Simulation summary

Sn substituting for Si at the (112)[1-10] symmetric tilt grain boundary in C11b MoSi2, one solute atom per 0.82 nm² / r2SCAN meta-GGA (remark: not checked against measurements; the solute relaxes over 1 Å off that site) / segregation energy from a substitutional site in bulk MoSi2 (negative if bound) (most stable site): -0.81 eV